Formula  Space group  Case  Method  Result
PrCuO2  R-3m  (11-20) surface, 3.7 Å film  DFT (PBE)  mean nearest-neighbor separation 1.905 Å; slab thickness d between the centres of the outermost atoms 1.720 Å; min. internuclear distance 1.802 Å
CuPt-ordered GaAs₀.₅Sb₀.₅(112̄0) surface  R3m  6.4 Å film  DFT (PBE)  mean nearest-neighbor separation 2.539 Å; slab thickness d between the centres of the outermost atoms 4.937 Å; min. internuclear distance 2.471 Å
Al₅CoNi(010) surface  Cm  4.2 Å film  DFT (PBEsol)  mean nearest-neighbor separation 2.415 Å; slab thickness d between the centres of the outermost atoms 4.609 Å; min. internuclear distance 2.278 Å
ordered TaW₀.₅Mo₀.₅Si₄(010) surface  Cmm2  4.0 Å film  DFT (r2SCAN)  mean nearest-neighbor separation 2.483 Å; slab thickness d between the centres of the outermost atoms 2.473 Å; min. internuclear distance 2.433 Å
CCaO  -  thin film exposing the (100) face, about 9 Å thick, with Si for the outermost C  DFT (PBEsol)  mean nearest-neighbor separation 1.736 Å; thickness between the outermost atoms 9.450 Å; separation between a replacement atom and the closest atom in the rest of the thin film 1.702 Å
SnO₂ (tin dioxide)  P3₁21  (0001) facet, 6.3 Å film  DFT (PBEsol)  mean nearest-neighbor separation 1.979 Å; slab thickness d between the centres of the outermost atoms 3.184 Å; min. internuclear distance 1.930 Å
vacancy-ordered double perovskite Rb2TeCl6  Fm-3m  (111) surface, 6.1 Å film  DFT (r2SCAN)  mean nearest-neighbor separation 2.743 Å; slab thickness d between the centres of the outermost atoms 2.919 Å; min. internuclear distance 2.552 Å
AlInSe₃(112̄0) surface  R3c  13.3 Å film  DFT (PBEsol)  mean nearest-neighbor separation 2.500 Å; slab thickness d between the centres of the outermost atoms 12.97 Å; min. internuclear distance 2.363 Å
Ge₄MnTa(100) surface  C2/m  16.3 Å film  DFT (LDA)  mean nearest-neighbor separation 2.552 Å; slab thickness d between the centres of the outermost atoms 15.10 Å; min. internuclear distance 2.438 Å
IrCuAl4  I422  (100) surface, 6.1 Å film  DFT (PBE)  mean nearest-neighbor separation 2.477 Å; slab thickness d between the centres of the outermost atoms 5.067 Å; min. internuclear distance 2.450 Å
PtRu(100) surface  Pmn2₁  5.4 Å film  DFT (r2SCAN)  mean nearest-neighbor separation 2.535 Å; slab thickness d between the centres of the outermost atoms 4.035 Å; min. internuclear distance 2.427 Å
Sb₂SrZn₂(112̄0) surface  P3̄m1  9.0 Å film  DFT (PBEsol)  mean nearest-neighbor separation 2.765 Å; slab thickness d between the centres of the outermost atoms 7.143 Å; min. internuclear distance 2.617 Å
COSc₂(112̄0) surface  P6̄m2  7.5 Å film  DFT (PBEsol)  mean nearest-neighbor separation 2.103 Å; slab thickness d between the centres of the outermost atoms 5.692 Å; min. internuclear distance 2.054 Å
4Hb-tantalum diselenide  -  2D sheet, 3 layers  PBE+D3(BJ)  mean nearest-neighbor separation 2.595 Å; thickness between the outermost atoms 15.60 Å; average layer-to-layer distance 6.120 Å
Ge₂PtZr(100) surface  Pmn2₁  8.2 Å film  DFT (PBE)  mean nearest-neighbor separation 2.619 Å; slab thickness d between the centres of the outermost atoms 6.569 Å; min. internuclear distance 2.498 Å
Ru₂ScSi₂Ta(100) surface  Pmn2₁  6.0 Å film  DFT (PBE)  mean nearest-neighbor separation 2.473 Å; slab thickness d between the centres of the outermost atoms 4.269 Å; min. internuclear distance 2.331 Å
S₄SnTi  P2/m  2D sheet, 2 layers  PBE+D3(BJ)  mean nearest-neighbor separation 2.465 Å; thickness between the outermost atoms 8.598 Å; average layer-to-layer distance 5.670 Å
OsSb2  Pnnm  (100) surface, 8.9 Å film  DFT (r2SCAN)  mean nearest-neighbor separation 2.583 Å; slab thickness d between the centres of the outermost atoms 8.255 Å; min. internuclear distance 2.553 Å
InGaSe2  Cm  sheet, 4 layers  r2SCAN+D3(BJ)  mean nearest-neighbor separation 2.513 Å; thickness between the outermost atoms 17.95 Å; average layer-to-layer distance 4.926 Å
Cd₂S₂SeZn(100) surface  I4̄m2  4.1 Å film  DFT (PBEsol)  mean nearest-neighbor separation 2.369 Å; slab thickness d between the centres of the outermost atoms 4.216 Å; min. internuclear distance 2.236 Å
ScInGaN3  P21/m  (100) surface, 5.6 Å film  DFT (PBE)  mean nearest-neighbor separation 2.023 Å; slab thickness d between the centres of the outermost atoms 4.568 Å; min. internuclear distance 1.863 Å
SiO₂ (silica)  -  thin film exposing the (110) face, about 9 Å thick, with Se for the outermost O  DFT (PBEsol)  mean nearest-neighbor separation 1.836 Å; thickness between the outermost atoms 9.987 Å; separation between a replacement atom and the closest atom in the rest of the thin film 2.355 Å
CoRuSi₂(100) surface  P2₁  13.7 Å film  DFT (PBEsol)  mean nearest-neighbor separation 2.306 Å; slab thickness d between the centres of the outermost atoms 12.50 Å; min. internuclear distance 2.279 Å
dhcp aluminum(101̄1) surface  -  7.8 Å film  DFT (PBE)  mean nearest-neighbor separation 2.801 Å; slab thickness d between the centres of the outermost atoms 6.937 Å; min. internuclear distance 2.745 Å